First-principles data

Formula, Space group, Method, Formation enthalpy [eV atom⁻¹]
Cu2PbO4, "P4/mnc, No. 128", r2SCAN+U, -0.72
Ta5Hf2Ge2C6, "P-3m1, No. 164", r2SCAN+rVV10, -0.73